Calculations on Al2Y2SiGe (space group No. 12) (2:2 superlattice) with PBE yield a mean Si–neighbor distance (9 nearest neighbors) of 2.851 Å and a mean Ge–neighbor distance (9 nearest neighbors) of 2.875 Å.